Calculated properties

According to HSE06 ΔSCF, an In atom (bonded to 5 O at 2.08 to 2.19 Å; 2.3 Å from the defect's centre; 1.3 Å into the amorphous In2O3 from the interface) at an O vacancy (charge +2; 2.6 Å into the amorphous In2O3 from the interface) in a stack of amorphous HfO2 on an amorphous In2O3 substrate (remark: atoms' shifts narrowly missed their lab check; one small model of the interface; includes a wider rearrangement of the stack) has an In 3d BE shift vs. the same atom without the defect of 0.60 eV.
At the r2SCAN with a full core hole level, an O atom (neighbours Ga at 1.94 Å (which has 4 O), In at 2.22 Å (5 O), In at 2.22 Å (5 O), In at 2.30 Å (6 O); 1.67 Å from the defect) at an O vacancy (charge +2; the missing O was bonded to 2 In, 1 Ga and 1 Zn; nearest metals In at 2.0 Å, Ga at 2.1 Å, In at 2.6 Å, Zn at 2.8 Å and Zn at 3.2 Å) in amorphous 3:1:2 indium-gallium-zinc oxide (remark: such values missed their lab check; a learned potential made the glass; includes a lasting rearrangement of the glass) shows an oxygen K-edge absorption threshold shift ΔE relative to the same atom in the absence of the defect of 0.33 eV and a shift in the center of gravity of the O K-edge absorption relative to the same atom without the defect of -0.48 eV.
According to rev-vdW-DF2, atomic S on the Si-terminated C49-TiSi2(021) surface (axes a < c < b, 1.2 S atoms/nm², most stable site) (remark: this method missed its lab check on pure metals; the real surface would probably be partly covered by its own adatoms) has an adsorption energy of S relative to H2S(g) − H2(g) (negative = exothermic) of -2.00 eV.
At the r2SCAN+rVV10 level, an adsorbed rhenium cluster of 5 atoms on clean TaC(100) (minimum-energy piled-up or vertical arrangement) shows a min. d(Re–Re), intracluster of 2.47 Å, a shortest distance to a surface C atom of 2.01 Å, an overall charge state of the cluster from Bader charge analysis of -0.19 e, a ms of the cluster (Hirshfeld, net) of 2.1 μB and a cluster–support adhesion energy, E_adh (gas-phase cluster fixed in the adsorbed geometry as reference, positive for binding) of 16.06 eV.
At the DD-PBE0 on HSE06 geometries level, the arsenic–iron complex (As_N–Fe_Ga) in hexagonal GaN (charge +1, spin 2, about C3v symmetry, nucleus: Ga with 4 N at 1.94 to 1.95 Å, 3.25 Å from the atom with the most spin, mean of 6 alike) (remark: may be spin-contaminated) shows a ⁶⁹Ga nuclear quadrupole coupling eQV_zz/h of -5.71 MHz and an atomic spin population (Voronoi partitioning) of 0.011 electrons.
According to r²SCAN, ZnO:As (P6₃mc) with [As] = 5.9×10²⁰ cm⁻³ (1.39% of Zn sites) (neutral-dopant supercell, cell held at the pristine r2SCAN lattice, mirror-only site symmetry, spin-orbit coupling omitted) (remark: the same calculation in HSE06 missed its lab check; another form is close in energy, and other methods may prefer it) has an electron optical mass parallel to c for the rigid-band host at equal carrier concentration of 0.385 m_e and a Drude effective mass transverse to the c axis of the dopant-free host with the same number of electrons in rigid bands of 0.401 m_e.
At the PBEsol ΔSCF on r2SCAN+rVV10 geometries level, an O atom (in ClMoO2; bonded to Mo, and to Y of the surface) of reacted MoO2Cl2 (split into ClMoO2 (on O and Y) and Cl (on Y)) on fluorinated bixbyite Y2O3(111) at a bridging F coverage of 3.1 nm⁻² (at a coverage of 0.52/nm²) (remark: its lab check passed, but had no case like this; other products may be lower; less sure, as electrons probably drifted into a level that the hole pulls down) shows a BE(O 1s) relative to E_vac of the surface prior to adsorption (single-line experimental calibration) of 536.41 eV and a binding energy offset of the oxygen 1s photoemission peak from the substrate's own peak of 2.19 eV.
At the HSE06 level, O interstitial near the amorphous Al2O3/amorphous In3GaZn2O8 interface (2.5 Å into the amorphous In3GaZn2O8 from interface 2, bonded to 1 Ga + 2 In + 1 Zn at charge +1, bonded to 3 In + 1 Zn at charge -2, Fermi level at the VBM of amorphous In3GaZn2O8, against O2 molecules) (remark: one site in one model; not checked against measurements) shows a formation energy of the defect with charge q = 0 of 1.07 eV and a formation energy of the defect with charge q = -2 of 4.96 eV.
According to r2SCAN+rVV10, the reaction WF5* → WF4* + F* (further dissociation; following WF6 → WF5* + F*; the grafted W is bonded to two O of the surface) on bare monoclinic ZrO2(-111) (1.33 nm² cell) has a transition-state Bader charge of the reacting O atom of -1.22 e, a transition-state Bader charge of the reacting W atom of 3.19 e and a transition-state Bader charge of the reacting F atom of -0.73 e.
According to LDA, polar orthorhombic (Pca21) ZrO2 with Mg on 3.12% of the cation sites, compensating vacancies on 1.56% of the O sites and uncompensated vacancies on 3.12% of the O sites (stress-free, one quasi-random Zr31MgO61 cell) (remark: not checked against measurements) has a calculated band gap (counting any defect levels) of 1.2 eV.
At the r²SCAN level, a C dangling bond (backed by three Si) near the interface of SiO2 on the polar faces of 4H-SiC (0.8 Å into the 4H-SiC from interface 2, the C face, (000-1), of 4H-SiC against SiO2, total charge 0, reaction: C• + NH3 → C-NH2 + H) (remark: one path at one site in one model; not checked against measurements) shows an Ea (forward) of 1.87 eV, a reverse reaction barrier of 0.70 eV and an energy change of the reaction (products minus reactants) of 1.17 eV.
According to HSE06, the magnesium–vacancy complex (Mg_Al–V_Al) in wurtzite AlN [P63mc, hexagonal] (charge -1, spin 3/2, about Cs symmetry, nucleus: Mg with 4 N at 2.00 to 2.03 Å, part of the defect, 2.02 Å from the atom with the most spin) (remark: the sign means little, as η is near 1) has a ²⁵Mg NQCC of -3.81 MHz and an asymmetry parameter η of 0.91.
At the r²SCAN level, substitutional vanadium on the titanium site in anatase TiO2 [I41/amd, tetragonal] (spin magnetic moments of 0 and 1 μB in charge states +1 and 0, respectively) (remark: this method missed its lab check) shows a charge-state transition level (+/0) referenced to the VBM of 1.84 eV and a charge-state transition level (+/0) under the CBM of 0.68 eV.
At the rev-vdW-DF2 level, the reaction SiICH3* → CH3* + SiI* on Mo/Si-terminated tetragonal MoSi2(110) (remark: this method missed its lab check) shows a reaction barrier measured from the adsorbed reactant of 1.71 eV.
At the r²SCAN level, one Cl atom replacing one O atom in amorphous Ga-Zn oxide (Ga:Zn atomic ratio 1:1) (O site originally coordinated by two Ga at 1.86 and 1.87 Å and one Zn at 1.93 Å) (remark: a learned potential made the glass; not checked against measurements; one site in one model) shows a reaction energy ΔE for V_O (charge 0) + ½Cl2 → filled site (charge +1) with EF at the conduction band minimum (negative if favourable) of -1.86 eV and a reaction energy ΔE for V_O (charge +2) + ½Cl2 → filled site (charge +1) with EF at the conduction band minimum (negative if favourable) of -2.65 eV.
At the r²SCAN level, an O atom (bonded to 4 In at 2.07 to 2.46 Å) in amorphous In-Ga-Zn oxide (In:Ga:Zn = 5:1:3) (defect-free, quenched sample 5) (remark: such values missed their lab check; a learned potential made the glass) shows a ¹⁷O quadrupole coupling constant (C_Q) of 1.98 MHz and an electric field gradient asymmetry parameter of 0.40.